Simulation summary

crystal	case	theory	remark	ionisation energy [eV]
GeSbScSe4	freestanding sheet	LDA	doubtful	5.23
Ga2TeSe	sheet, two layers, turned 180°, Te over a hollow	r2SCAN+rVV10	doubtful	5.70